{"formula": "hexagonal CuHg", "sg": "P6̄m2, No. 187", "xc": "DFT (LDA)", "mean density of states in a window of roughly ±0.2 eV centred on EF [states/eV per atom]": 0.301}
{"formula": "tetragonal Au₆PdAl", "sg": "I4/mmm, No. 139", "case": "in the MgPdAu₆ lattice", "xc": "hybrid DFT (HSE06)", "mean density of states in a window of roughly ±0.2 eV centred on EF [states/eV per atom]": 0.259}
{"formula": "orthorhombic GaBa", "sg": "Imma, No. 74", "xc": "SCAN", "mean density of states in a window of roughly ±0.2 eV centred on EF [states/eV per atom]": 0.636, "mean magnitude of the group velocity on the Fermi surface [10⁵ m/s]": 4.343}
{"formula": "SrAu2Cd", "sg": "R-3m", "xc": "DFT (r2SCAN)", "mean density of states in a window of roughly ±0.2 eV centred on EF [states/eV per atom]": 0.379, "mean magnitude of the group velocity on the Fermi surface [10⁵ m/s]": 8.828, "direction-averaged ωp [eV]": 5.904, "unscreened plasma energy in the basal plane [eV]": 6.728, "ρ × λ (directional average) [10⁻¹⁶ Ω m²]": 14.43, "resistivity–mean free path product in the basal plane [10⁻¹⁶ Ω m²]": 11.50}
{"formula": "SrPt2As2", "sg": "I4/mmm", "xc": "revTPSS", "mean density of states in a window of roughly ±0.2 eV centred on EF [states/eV per atom]": 0.436}
{"formula": "tetragonal Al₂CuTi₃", "sg": "P4/mmm, No. 123", "xc": "hybrid DFT (HSE06)", "mean density of states in a window of roughly ±0.2 eV centred on EF [states/eV per atom]": 0.565, "G_Hill [GPa]": 53.39, "Young's modulus (Voigt–Reuss–Hill average) [GPa]": 140.1, "C11 [GPa]": 162.0, "C12 [GPa]": 111.3, "C13 [GPa]": 103.8}
{"formula": "CsKAl2Pb2", "sg": "P4mm", "xc": "SCAN+rVV10", "remark": "doubtful", "mean density of states in a window of roughly ±0.2 eV centred on EF [states/eV per atom]": 0.140}
{"formula": "tetragonal InSc₂YN", "sg": "P4/mmm, No. 123", "case": "ε_[110] = +1.5%, uniaxial", "xc": "MS-B86bl", "mean density of states in a window of roughly ±0.2 eV centred on EF [states/eV per atom]": 0.488, "strain energy [meV/atom]": 2.306, "uniaxial stress (+ tensile, − compressive) [GPa]": 2.964}
{"formula": "trigonal Al₂Cr₇", "sg": "P3̄m1, No. 164", "xc": "DFT (r2SCAN)", "mean density of states in a window of roughly ±0.2 eV centred on EF [states/eV per atom]": 0.700, "G_Hill [GPa]": 108.4, "Young's modulus (Voigt–Reuss–Hill average) [GPa]": 280.3, "C11 [GPa]": 379.6, "C12 [GPa]": 175.3, "C13 [GPa]": 123.6}
{"formula": "BAl3N2As2", "sg": "Cm", "xc": "v2-sregTM", "mean density of states in a window of roughly ±0.2 eV centred on EF [states/eV per atom]": 0.028}
{"formula": "monoclinic ordered In₀.₂₅Ga₀.₅Al₀.₂₅P", "sg": "C2/m, No. 12", "xc": "DFT-PBEsol", "mean density of states in a window of roughly ±0.2 eV centred on EF [states/eV per atom]": 0.335}
{"formula": "Ti6PdPb", "sg": "Pm-3", "xc": "LAK", "remark": "doubtful: the average over energy may be far from the value at the Fermi level itself, and can even change the other way", "mean density of states in a window of roughly ±0.2 eV centred on EF [states/eV per atom]": 0.885}
{"formula": "tetragonal NiZnP", "sg": "I4/mmm, No. 139", "xc": "r2SCAN+rVV10", "mean density of states in a window of roughly ±0.2 eV centred on EF [states/eV per atom]": 0.209}
{"formula": "tetragonal Ga₂CuPd₃", "sg": "P4/mmm, No. 123", "xc": "r2SCAN-L", "mean density of states in a window of roughly ±0.2 eV centred on EF [states/eV per atom]": 0.387}
{"formula": "FeSi-type AlPt", "case": "ε_[111] = +2.4%, uniaxial", "xc": "DFT-PBEsol", "mean density of states in a window of roughly ±0.2 eV centred on EF [states/eV per atom]": 0.207, "strain energy [meV/atom]": 5.157, "uniaxial stress (+ tensile, − compressive) [GPa]": 4.686}
{"formula": "Ta4Cr3", "sg": "P6/mmm", "xc": "DFT-PBEsol", "mean density of states in a window of roughly ±0.2 eV centred on EF [states/eV per atom]": 0.778, "G_Hill [GPa]": 83.95, "Young's modulus (Voigt–Reuss–Hill average) [GPa]": 225.0, "C11 [GPa]": 357.4, "C12 [GPa]": 205.4, "C13 [GPa]": 148.2}